With PBE0, we obtain for rock-salt AgCl (space group Fm-3m, cubic) a calculated VBM–CBM gap of 3.13 eV. When AgCl (Fm-3m) is measured, the band gap is 3.27 eV (indirect).
Calculations on Ba2MgP2 (space group Cmc21, orthorhombic) with DD-r2SCANH yield a calculated VBM–CBM gap of 1.88 eV.
Calculations on Sr2FeO2F2 (space group I4/mmm) with r2SCAN-L yield a near-Fermi-level density of states (DOS, window half-width ≈ 0.2 eV) of 0.295 states/eV per atom, a degree of spin polarisation around EF of -77.97 % and a maximum spin magnetic moment on a single atom of 3.249 μ_B.
Calculations on BaLaAgS3 (space group Cmcm, orthorhombic) (+3% uniaxial strain along [001], other dimensions held) with MACE-MPA-0 (machine-learned potential) yield a strain energy per atom of 5.191 meV/atom and a uniaxial normal stress (compression negative) of 1.998 GPa.
With r²SCAN, we obtain for TiMo7 (space group P4/mmm, tetragonal) (-2% biaxial strain in the (001) plane) (remark: without LO-TO splitting) a highest optical phonon frequency at Γ of 314 1/cm.
With MACE-MPA-0 (machine-learned potential), we obtain for ordered Sn0.5Ge0.5Se0.5Te0.5 (space group P4mm, tetragonal) a formation energy from the elements of -0.26 eV/atom.
Calculations on ordered Mg0.2Cd0.6Hg0.2Se (space group R3m, rhombohedral) with GGA-PBEsol yield a C33 of 79.00 GPa, a C44 of 13.08 GPa, a Hill-averaged Poisson ratio of 0.365, a vL (polycrystal) of 3.526 km s⁻¹, a speed of sound (shear waves, polycrystal) of 1.626 km s⁻¹ and a ΘD (elastic) of 179.8 K.
With r²SCAN, we obtain for TiRh2Zn (space group Pmmm, orthorhombic) a volume of 13.9 Å^3/atom.
Calculations on CaCu4P2 (space group R-3m, rhombohedral) (-0.5% biaxial strain in the (0001) plane) with r²SCAN yield an out-of-plane strain ε⊥ for the (0001) orientation of 0.359 %.
With GGA-PBEsol, we obtain for ScPdPtSn (space group F-43m, cubic) a wavenumber of the lowest-lying optical phonon at the Brillouin zone centre (negative if imaginary) of 62.43 1/cm.
With TPSS, we obtain for VMoSi (space group Ima2, orthorhombic) (on the lattice of TiMoSi) a near-Fermi-level density of states (DOS, window half-width ≈ 0.2 eV) of 1.019 states/eV per atom.
Calculations on ordered In0.8Ga0.2Sb (space group R3m, rhombohedral) with PET-OMat-S (machine-learned potential) yield a C44 of 15.82 GPa, a Hill-averaged Poisson ratio of 0.302, a theoretical Vickers hardness (Hv, empirical model) of 2.676 GPa, a vL (polycrystal) of 3.419 km s⁻¹, a speed of sound (shear waves, polycrystal) of 1.819 km s⁻¹ and a ΘD (elastic) of 184.5 K.